Simulation summary

* In2AlGaO6 (R3): mBJ CBM effective mass 0.31 m0